{"formula": "Ti₂RuO₆", "sg": "#149", "case": "(0001) in-plane biaxial strain of +1.5%, no out-of-plane cell relaxation", "xc": "GGA-PBEsol", "average DOS within approximately ±0.2 eV of the Fermi level [states/eV per atom]": 0.399, "spin polarization around the Fermi energy [%]": -58.84, "largest local magnetic moment (spin contribution) [μB]": 1.213, "energy relative to the unstrained structure [meV/atom]": 7.090, "half-trace of the in-plane stress tensor (compression negative) [GPa]": 7.784}
{"formula": "Cu₂BaP₂", "sg": "#129", "case": "-1.5% biaxial strain parallel to (001)", "xc": "MS-B86bl", "average DOS within approximately ±0.2 eV of the Fermi level [states/eV per atom]": 0.371}
{"formula": "RuCaSr₂O₆", "sg": "#87", "case": "-2.4% biaxial strain parallel to (001)", "xc": "GGA-PBEsol", "average DOS within approximately ±0.2 eV of the Fermi level [states/eV per atom]": 0.343, "spin polarization around the Fermi energy [%]": 81.15, "largest local magnetic moment (spin contribution) [μB]": 1.241, "energy relative to the unstrained structure [meV/atom]": 10.57, "half-trace of the in-plane stress tensor (compression negative) [GPa]": -5.317}
{"formula": "WC-type MoC", "case": "+1.8% [0001]/[112̄0] shear strain", "xc": "HISS", "average DOS within approximately ±0.2 eV of the Fermi level [states/eV per atom]": 0.139, "energy relative to the unstrained structure [meV/atom]": 3.246, "shearing stress (τ) [GPa]": 5.755}
{"formula": "FeY₂C", "sg": "#71", "case": "(001) in-plane biaxial strain of +1%, no out-of-plane cell relaxation", "xc": "SOGGA", "average DOS within approximately ±0.2 eV of the Fermi level [states/eV per atom]": 0.808, "average vF [10⁵ m/s]": 2.869, "spin polarization around the Fermi energy [%]": 4.47, "largest local magnetic moment (spin contribution) [μB]": 0.945, "energy relative to the unstrained structure [meV/atom]": 3.210, "half-trace of the in-plane stress tensor (compression negative) [GPa]": 2.524}
{"formula": "Ni₂Mo₃W₃", "sg": "#99", "xc": "MS0", "average DOS within approximately ±0.2 eV of the Fermi level [states/eV per atom]": 0.771}
{"formula": "γ-MnS", "case": "under an applied pressure of 2 GPa", "experimental value": "MnS (wurtzite, P63mc) at ambient pressure: ordered moment = 5 μB (for Mn)", "xc": "PBEsol+SOC", "remark": "not the ground state", "average DOS within approximately ±0.2 eV of the Fermi level [states/eV per atom]": 0.607, "largest local magnetic moment (spin contribution) [μB]": 4.188, "largest absolute orbital contribution to an atom's magnetic moment [μB]": 0.006}
{"formula": "Cu₂GeTe₃", "sg": "#71", "xc": "r²SCAN", "average DOS within approximately ±0.2 eV of the Fermi level [states/eV per atom]": 0.480}
{"formula": "Cu₄AgCo₃", "sg": "#8", "xc": "GGA-PBEsol", "average DOS within approximately ±0.2 eV of the Fermi level [states/eV per atom]": 0.873, "spin polarization around the Fermi energy [%]": -58.06, "largest local magnetic moment (spin contribution) [μB]": 1.654}
{"formula": "Ru7Rh2Ni", "sg": "P3m1", "case": "-4.5% biaxial strain in the (0001) plane, other dimensions held", "xc": "MS-B86bl", "average DOS within approximately ±0.2 eV of the Fermi level [states/eV per atom]": 0.838}
{"formula": "MoTa₂Cd", "sg": "#123", "xc": "LAK", "remark": "doubtful", "average DOS within approximately ±0.2 eV of the Fermi level [states/eV per atom]": 0.323, "average vF [10⁵ m/s]": 2.700}
{"formula": "CrOF₂", "sg": "#123", "xc": "GGA-PBEsol", "remark": "not the ground state", "average DOS within approximately ±0.2 eV of the Fermi level [states/eV per atom]": 0.227, "average vF [10⁵ m/s]": 4.721, "spin polarization around the Fermi energy [%]": 85.23, "VRH shear modulus G [GPa]": 79.00, "E_Hill [GPa]": 201.1, "elastic constant C11 [GPa]": 325.0}